Calculated properties

Compound; Case; Theory; Remark; Log10 of an upper bound on the rate constant in cm³ molecule⁻¹ s⁻¹ (100 °C, high-pressure limit); Log10 of an upper bound on the rate constant in cm³ molecule⁻¹ s⁻¹ (200 °C, high-pressure limit); Log10 of an upper bound on the rate constant in cm³ molecule⁻¹ s⁻¹ (300 °C, high-pressure limit); Log10 of an upper bound on the rate constant in cm³ molecule⁻¹ s⁻¹ (400 °C, high-pressure limit)
the gas-phase ligand exchange Hf(CH3O)4 + Zn(C2H5)2 → Hf(C2H5)(CH3O)3 + Zn(C2H5)(CH3O); -; collision-limit rate theory on PW6B95-D3(BJ)//ωB97X-D3(BJ); "not checked against measurements; no saddle was found, and the real rate may be far lower"; -23.3; -20.0; -17.9; -16.3
gas-phase protolysis Ru(acac)2(CO)2 + CH3CH(CH3)OH → Ru(CH3CH(CH3)O)(acac)(CO)2 + Hacac; Hacac: acetylacetone (enol), acac: acetylacetonate; collision-limit rate theory on r²SCAN-D4//ωB97X-D3(BJ); "the same calculation in ωB97M-V missed its lab check on rates; no saddle was found, and the real rate may be far lower"; -26.2; -22.5; -20.0; -18.3
gas-phase ligand exchange ScCp2Cl + AlCl3 → ScCpCl2 + AlCpCl2; -; collision-limit rate theory on ωB97M-V//ωB97X-D3(BJ); "not checked against measurements; no saddle was found, and the real rate may be far lower; the pair may be trapped as a complex"; -15.2; -13.7; -12.6; -11.9
gas-phase ligand-exchange reaction AlF3 + GeH4 → AlHF2 + GeH3F; -; collision-limit rate theory on r²SCAN-D4//ωB97X-D3(BJ); "not checked against measurements; no saddle was found, and the real rate may be far lower"; -24.4; -20.9; -18.7; -17.1
gas-phase ligand exchange Ti(N(CH3)2)2Cl2 + AlH3 → TiH(N(CH3)2)2Cl + AlH2Cl; -; collision-limit rate theory on PBE0-D3(BJ)//ωB97X-D3(BJ); "not checked against measurements; no saddle was found, and the real rate may be far lower; one step's saddle wasn't found in DFT; the pair may be trapped as a complex"; -13.1; -12.1; -11.4; -10.9
gas-phase ligand-exchange reaction WH3Br2 + BH3 → WH4Br + BH2Br; -; collision-limit rate theory on ωB97M-V//ωB97X-D3(BJ); "not checked against measurements; no saddle was found, and the real rate may be far lower; one step's saddle wasn't found in DFT; the pair may be trapped as a complex; strong spin-orbit coupling is left out"; -17.8; -15.8; -14.4; -13.5
gas-phase reaction between SnCl2 and GeH2 yielding the insertion product Sn(GeH2Cl)Cl; -; collision theory for hard spheres 5 Å across; "not checked against measurements; no saddle was found, and the real rate may be far lower; may be far slower at low pressure"; -9.5; -9.5; -9.4; -9.4
protonolysis reaction RhCl2F(g) + HF(g) → RhClF2(g) + HCl(g); -; collision-limit rate theory on PW6B95-D3(BJ)//ωB97X-D3(BJ); "the same calculation in ωB97M-V missed its lab check on rates; no saddle was found, and the real rate may be far lower"; -17.3; -15.6; -14.5; -13.8
gas-phase ligand-exchange reaction NbI5 + Al(CH3)2Cl → NbClI4 + Al(CH3)2I; -; collision-limit rate theory on r²SCAN-D4//ωB97X-D3(BJ); "not checked against measurements; no saddle was found, and the real rate may be far lower; one step's saddle wasn't found in DFT"; -9.8; -9.8; -9.7; -9.6
gas-phase ligand-exchange reaction TaH3Br2 + AlH3 → TaH4Br + AlH2Br; -; collision-limit rate theory on PBE0-D3(BJ)//ωB97X-D3(BJ); "not checked against measurements; no saddle was found, and the real rate may be far lower; the pair may be trapped as a complex"; -15.0; -13.5; -12.6; -11.9
protonolysis reaction HfH3I(g) + H2(g) → HfH4(g) + HI(g); -; collision-limit rate theory on r²SCAN-D4//ωB97X-D3(BJ); "the same calculation in ωB97M-V missed its lab check on rates; no saddle was found, and the real rate may be far lower"; -36.9; -31.0; -27.2; -24.5
abstraction ReF6(g) + SiCl3(g) → ReF5(g) + SiCl3F(g); -; collision theory for hard spheres 5 Å across; "not checked against measurements; no saddle was found, and the real rate may be far lower"; -9.6; -9.6; -9.5; -9.5
protonolysis reaction Sn(NH2)2Cl2(g) + NH3(g) → Sn(NH2)3Cl(g) + HCl(g); -; collision-limit rate theory on ωB97M-V//ωB97X-D3(BJ); "this method missed its lab check on rates; no saddle was found, and the real rate may be far lower"; -20.9; -18.4; -16.8; -15.7
gas-phase ligand exchange ScCp2Cl + SiH3N(CH3)2 → Sc(N(CH3)2)Cp2 + SiH3Cl; -; collision-limit rate theory on PBE0-D3(BJ)//ωB97X-D3(BJ); "not checked against measurements; no saddle was found, and the real rate may be far lower"; -24.3; -21.5; -19.7; -18.4
the gas-phase protolysis Ti(CH3O)3I + CH3OH → Ti(CH3O)4 + HI; -; collision-limit rate theory on ωB97M-V//ωB97X-D3(BJ); "this method missed its lab check on rates; no saddle was found, and the real rate may be far lower; a second search found a slower path, over a saddle"; -13.3; -12.7; -12.2; -11.9
protonolysis reaction Ti(NH2)3Cl(g) + NH3(g) → Ti(NH2)4(g) + HCl(g); -; collision-limit rate theory on PBE0-D3(BJ)//ωB97X-D3(BJ); "the same calculation in ωB97M-V missed its lab check on rates; no saddle was found, and the real rate may be far lower"; -23.8; -20.6; -18.5; -17.0